{"formula": "kesterite-type Ag2ZnGeS4", "xc": "HSE06 with spin-orbit coupling", "calculated band gap [eV]": 2.15, "expt.": "Ag2ZnGeS4 (tetragonal, I-42m): band gap = 2.5 eV"}